First-principles data

c-BP (temperature: 300) was studied in Boltzmann equation in PET-MAD, on a structure that the potential relaxed and DFT didn't, where its average κL at 300 K (MLIP, BTE) equals 451.84 W m-1 K-1, its highest principal lattice thermal conductivity at 300 K from the Peierls–Boltzmann equation with a machine-learned force field equals 451.84 W m-1 K-1, its lattice thermal conductivity along the least conductive direction at 300 K (BTE, machine-learned potential) equals 451.84 W m-1 K-1, its κL,max/κL,min at 300 K (MLIP, BTE) equals 1.00, its κL,avg (300 K, isotopically pure, BTE, MLIP) equals 498.16 W m-1 K-1 and its MLIP-predicted mean relative line width of the phonon modes at 300 K from the Peierls-Boltzmann equation equals 0.16 %. Experiment gives it a thermal conductivity of 4.6 W/(cm K) (zincblende).
Within Boltzmann equation in PET-MAD, on a structure that the potential relaxed and DFT didn't, ZnS in F-43m (temperature: 300, grain: 20) is found to have an average κL at 300 K (MLIP, BTE) of 44.39 W m-1 K-1, a highest principal lattice thermal conductivity at 300 K from the Peierls–Boltzmann equation with a machine-learned force field of 44.39 W m-1 K-1, a lattice thermal conductivity along the least conductive direction at 300 K (BTE, machine-learned potential) of 44.39 W m-1 K-1, a κL,max/κL,min at 300 K (MLIP, BTE) of 1.00, a κL,avg (300 K, isotopically pure, BTE, MLIP) of 50.77 W m-1 K-1 and a MLIP-predicted mean relative line width of the phonon modes at 300 K from the Peierls-Boltzmann equation of 1.83 %. As measured, it has a thermal conductivity of 0.26 W/(cm K) (zincblende, 300 K).
Within Boltzmann equation in PET-MAD, on a structure that the potential relaxed and DFT didn't, ZnO in P6₃mc, No. 186 (temperature: 300, grain: 20) is found to have an average κL at 300 K (MLIP, BTE) of 53.75 W m-1 K-1, a highest principal lattice thermal conductivity at 300 K from the Peierls–Boltzmann equation with a machine-learned force field of 62.43 W m-1 K-1, a lattice thermal conductivity along the least conductive direction at 300 K (BTE, machine-learned potential) of 49.41 W m-1 K-1, a κL,max/κL,min at 300 K (MLIP, BTE) of 1.26, a κL,avg (300 K, isotopically pure, BTE, MLIP) of 60.30 W m-1 K-1 and a MLIP-predicted mean relative line width of the phonon modes at 300 K from the Peierls-Boltzmann equation of 0.70 %. When ZnO (hexagonal, P63mc) is measured, the thermal conductivity is 54 W/(m K) (300 K, mean over crystal axes).
Within Boltzmann equation in PET-MAD, on a structure that the potential relaxed and DFT didn't, Ag₂CdZn₃Ga₂S₈ in P4̄, No. 81 (temperature: 300) is found to have an average κL at 300 K (MLIP, BTE) of 2.45 W m-1 K-1, a highest principal lattice thermal conductivity at 300 K from the Peierls–Boltzmann equation with a machine-learned force field of 2.51 W m-1 K-1, a lattice thermal conductivity along the least conductive direction at 300 K (BTE, machine-learned potential) of 2.31 W m-1 K-1, a κL,max/κL,min at 300 K (MLIP, BTE) of 1.09, a κL,avg (300 K, isotopically pure, BTE, MLIP) of 2.47 W m-1 K-1 and a MLIP-predicted mean relative line width of the phonon modes at 300 K from the Peierls-Boltzmann equation of 2.07 %.
Within Boltzmann equation in PET-OMat, on a structure that the potential relaxed and DFT didn't, In₂VO₅ in Pna2₁, No. 33 (temperature: 300, grain: 50) (remark: without scattering by spins) is found to have an average κL at 300 K (MLIP, BTE) of 4.26 W m-1 K-1, a highest principal lattice thermal conductivity at 300 K from the Peierls–Boltzmann equation with a machine-learned force field of 4.95 W m-1 K-1, a lattice thermal conductivity along the least conductive direction at 300 K (BTE, machine-learned potential) of 3.70 W m-1 K-1, a κL,max/κL,min at 300 K (MLIP, BTE) of 1.34, a κL,avg (300 K, isotopically pure, BTE, MLIP) of 4.27 W m-1 K-1 and a lattice thermal conductivity along the a axis at 300 K from the Boltzmann transport equation with a machine learning interatomic potential of 3.70 W m-1 K-1.
ilmenite-type ZnGeO3 in R-3 (temperature: 300) was studied in Boltzmann equation in PET-MAD, on a structure that the potential relaxed and DFT didn't, where its average κL at 300 K (MLIP, BTE) equals 9.16 W m-1 K-1, its highest principal lattice thermal conductivity at 300 K from the Peierls–Boltzmann equation with a machine-learned force field equals 9.89 W m-1 K-1, its lattice thermal conductivity along the least conductive direction at 300 K (BTE, machine-learned potential) equals 7.71 W m-1 K-1, its κL,max/κL,min at 300 K (MLIP, BTE) equals 1.28, its κL,avg (300 K, isotopically pure, BTE, MLIP) equals 9.35 W m-1 K-1 and its MLIP-predicted mean relative line width of the phonon modes at 300 K from the Peierls-Boltzmann equation equals 1.78 %.
ordered Mg₀.₇₅Zn₀.₂₅S in Pmn2₁, No. 31 (temperature: 300) was studied in Boltzmann equation in PET-MAD, on a structure that the potential relaxed and DFT didn't, where its average κL at 300 K (MLIP, BTE) equals 15.28 W m-1 K-1, its highest principal lattice thermal conductivity at 300 K from the Peierls–Boltzmann equation with a machine-learned force field equals 16.04 W m-1 K-1, its lattice thermal conductivity along the least conductive direction at 300 K (BTE, machine-learned potential) equals 13.84 W m-1 K-1, its κL,max/κL,min at 300 K (MLIP, BTE) equals 1.16, its κL,avg (300 K, isotopically pure, BTE, MLIP) equals 16.03 W m-1 K-1 and its MLIP-predicted mean relative line width of the phonon modes at 300 K from the Peierls-Boltzmann equation equals 0.73 %.
Within Boltzmann equation in PET-MAD, on a structure that the potential relaxed and DFT didn't, AlP in F4̄3m, No. 216 (temperature: 300, grain: 20) is found to have an average κL at 300 K (MLIP, BTE) of 112.78 W m-1 K-1, a highest principal lattice thermal conductivity at 300 K from the Peierls–Boltzmann equation with a machine-learned force field of 112.78 W m-1 K-1, a lattice thermal conductivity along the least conductive direction at 300 K (BTE, machine-learned potential) of 112.78 W m-1 K-1, a κL,max/κL,min at 300 K (MLIP, BTE) of 1.00, a κL,avg (300 K, isotopically pure, BTE, MLIP) of 112.78 W m-1 K-1 and a MLIP-predicted mean relative line width of the phonon modes at 300 K from the Peierls-Boltzmann equation of 0.29 %. Experiment gives it a thermal conductivity of 0.9 W/(cm K) (zincblende).